First-principles data

The etch step (*Ge)SiI3 + H2O(g) → *GeH + SiI3(OH)(g) (H2O breaking the last Si-Ge back bond) on Ge(111):H (1 H per top Ge) (simulation box with 1.25 nm² in-plane area) was studied in r2SCAN+rVV10 (remark: its k-points omit Γ, so the gap may be too wide), where its E_LUMO of the reacted slab (E_vac = 0, any gas product removed) equals -3.20 eV.

The reaction O-H* + SiI4 → O-SiI3* + HI (first ligand exchange) on hydroxylated α-cristobalite SiO₂(101) (single silanols, 4.9 OH/nm²) (simulation box cross-sectional area: 1.63 nm2) was studied in HSE06-D3(BJ)//r2SCAN+rVV10, where its post-reaction slab LUMO (vs. vacuum, any volatile product removed) equals -2.63 eV.